Computed values

Calculations on the reaction O-H* + MoO2Cl2 → O-MoO2Cl* + HCl at a full inhibitor layer of aniline (bound by aniline + OH* → C6H6N* + H2O; 3.6 per nm²) on OH-covered wurtzite CoO(0001) (5.7 bridging OH/nm²) as a model for the native oxide on Co (surface cell area 1.40 nm²) with r2SCAN+rVV10 yield a d(H–Cl) of the reacting pair at the TS of 1.37 Å, a shorter reacting Mo–O bond distance at the saddle point of 1.85 Å, a longer reacting Mo-O distance at the transition state of 2.24 Å, a d(O–H) of the reacting pair at the TS of 1.56 Å and a d(Mo–Cl) of the reacting pair at the TS of 2.97 Å.
Calculations on the reaction O-H* + HfCl4 → O-HfCl3* + HCl at a full inhibitor layer of bis(dimethylamino)dimethylsilane (bound by SiMe2(NMe2)2 + H* → SiC4H12N* + C2H7N; 2.0 per nm²), less one molecule per cell, on a-MoO₃ with 4.1 OH/nm² (Mo native oxide model) (surface cell area 1.46 nm²) with r2SCAN+rVV10 (remark: an unconfirmed saddle; one patch of a glass that a learned potential made) yield a d(H–Cl) of the reacting pair at the TS of 1.47 Å, a d(Hf–O) of the reacting pair at the TS of 2.23 Å, a d(O–H) of the reacting pair at the TS of 1.32 Å and a d(Hf–Cl) of the reacting pair at the TS of 2.79 Å.